First-principles data

Pb$_{3}$SSe$_{2}$ (space group P2$_{1}$/m, #11), (010) facet, 4.3 Å thick film | TPSS | calculated min. direct gap: 1.929 eV
La$_{2}$Co$_{5}$B$_{4}$ (space group Fmmm, #69) | MS-PBEl | N(E) within ~0.4 eV of E$_{F}$: 0.427 states/eV per atom
UB$_{2}$C (space group R-3m, #166), nitrogen-for-carbon substitution, 1/6 substitution | MACE-MPA-0 (machine-learned potential) | substitution energy: -1.47 eV
SnPb$_{2}$O$_{4}$ (space group P1, #1) | rev-vdW-DF2 | V/N: 18.2 Å3/atom
MgBe2N2 (space group P-3m1), (10-11) surface, 13.6 Å film | hybrid DFT (HSE06) | calculated min. direct gap: 3.695 eV
TiHf$_{2}$NbC$_{4}$ (space group R3m, #160), (11-20) facet, 4.8 Å thick film | DFT (r2SCAN) | average nearest-neighbor distance: 2.174 Å | film thickness (nucleus to nucleus): 3.234 Å | minimum interatomic distance: 2.088 Å
Bi2SO6 (space group C2/c) | hybrid DFT (HSE06) | ΔE$_{f}$: -1.34 eV/atom
CaMg$_{6}$Gd (space group P-6m2, #187) | mBEEF | N(E) within ~0.4 eV of E$_{F}$: 0.577 states/eV per atom | near-E$_{F}$ spin polarization: -2.70 % | maximum local spin moment: 7.211 μB